Simulation summary

## KTlPbSe2 in C2/m
r²SCAN+rVV10 shifted to the HSE06 gap results
calculated absorption onset relative to the band gap: 0.21 eV
energy at which direct absorption first reaches 10 per micrometre: 2.25 eV
coefficient of direct absorption for 589 nm light: 4.5 per μm
theoretical maximum power conversion efficiency of a 0.5 μm thick solar cell from direct absorption: 26.1 %